DFT results

At the r2SCAN+rVV10 level, Mo2Ru3Ni (P3m1) shows a formation energy of 0.1 eV atom⁻¹.